DFT results

[HSE06 ΔSCF on r2SCAN+rVV10 geometries] hydroxylated wz-ZnO(0001) (5.6 μ-OH nm⁻²), surface Zn atom (bonded to 3 O, and to O of the adsorbate; 1.4 Å below the adsorbate-free surface's top heavy atom) beside intact adsorbed iPrOH, coverage 0.92 × 10¹⁴ cm⁻² (remark: the slab has an unscreened polarization field; the slab's own field lowers the top's lines by roughly 0.2 eV against the substrate's; at best metastable, as a reacted form is lower; a bond of the surface opens): Zn 2p3/2 binding energy shift relative to the substrate peak = 0.20 eV